Calculated properties

Within PBE+D3(BJ), V2WMoS8 (P-6m2) (-2% uniaxial strain along [1-100]) is found to have a density of states within about 0.4 eV of the Fermi level of 0.305 states/eV per atom, a spin polarisation near the Fermi level of -16.61 %, a largest spin moment on one atom of 0.579 μB, an energy relative to the unstrained cell of 4.385 meV/atom and a uniaxial stress, positive in tension of -4.155 GPa.
Within WC, CoNi3Si8 (P4/mmm, no. 123) is found to have a density of states within about 0.4 eV of the Fermi level of 0.215 states/eV per atom.
B2NP (P3m1, no. 156) (under 6 GPa pressure) was studied in PBE+D3, where its density of states within about 0.4 eV of the Fermi level equals 0.226 states/eV per atom.
Na2VAlO4 (C2/m) (spins ferromagnetic) was studied in LDA, where its density of states within about 0.4 eV of the Fermi level equals 0.314 states/eV per atom, its spin polarisation near the Fermi level equals 90.82 % and its largest spin moment on one atom equals 1.618 μB.